Simulation summary

According to DFT (r2SCAN), Ca2LaSnO (space group P4/mmm) has an absorptive part of the interband relative permittivity at 3 eV of 11 and an absorptive part of the interband relative permittivity at 5 eV of 5.7. According to DFT (r2SCAN), Zn4Ag3F12 (space group Im-3, No. 204) has an average Bader charge of Ag of 0.97 e, an average Bader charge of Zn of 1.53 e and an average Bader charge of F of -0.75 e. At the r2SCAN+rVV10 level, Bi2CaSe4 (space group R-3m, No. 166) shows a Pugh's ductility index (B/G) of 1.63, a longitudinal wave velocity of 3.19 km/s, a transverse sound velocity of 1.86 km/s, an average sound speed v_avg of 2.06 km/s, a Debye characteristic temperature of 201 K and a lower limit of lattice thermal conductivity of 0.41 W/m·K. At the r2SCAN+rVV10 level, ThAsTe (space group P4/nmm, No. 129) shows a N(EF) with SOC of 0.20 per eV per atom. At the DFT (r2SCAN) level, Sn2Cu2La (space group P21/m, No. 11) shows a Cu–Sn nearest-neighbor distance of 2.56 Å and a La–Cu nearest-neighbor distance of 3.25 Å. At the r2SCAN+rVV10 level, C14H20Cl2N2Na2O7S2 (space group C2) shows an average Bader volume of Cl of 27.7 Å³. According to r2SCAN+rVV10, MoV2Te5Se (space group Cm, No. 8) has an unsigned quadrupole coupling constant (QCC) of Mo of 5.67 MHz, a highest ν_NQR(Mo) of 1.67 MHz, a principal EFG component Vzz at the Se site of -10.6 ×10²¹ V/m² and an EFG asymmetry parameter η at the Se site of 0.30. At the DFT (r2SCAN) level, Hf3Pd5 (space group P4/mmm) shows a small-sphere absorption in water over the 400–700 nm range of 13 μm²/μm³ and a small-sphere absorption in water over the 700–1350 nm range of 9.8 μm²/μm³. According to r2SCAN+U, VHfO4 (space group I41md, No. 109) has a magnitude of the V spin magnetic moment with spin-orbit coupling of 0.83 μB and a total spin moment (SOC included) of 1.00 μB per formula unit. At the DFT (r2SCAN) level, Na3H2Cl (space group P-3m1, No. 164) shows a m* of holes parallel to the (001) plane of 2.9 m₀ and a c-axis hole mass mh,c of 12 m₀. At the r2SCAN+rVV10 level, UYCsSe5 (space group Cmcm, No. 63) shows a formation energy relative to the convex hull of 0.0 meV/atom, a cohesion energy of 4.73 eV atom⁻¹, a density of 5.82 g/cc and a ΔHf (incl. SOC) of -1.646 eV atom⁻¹. At the DFT (r2SCAN) level, Ga8RuSc2 (space group P4/mmm, No. 123) shows an unscreened free-electron (Drude) plasma energy of 4.74 eV, a lowest unscreened intraband plasma energy over electric-field directions of 4.27 eV, a lowest plasmon frequency of 14.81 eV, a solar absorptance at zero transmittance of 37 %, a light transmittance τv of a 10 nm layer of 15 % and a spectral width of the hyperbolic regime of 0.00 eV.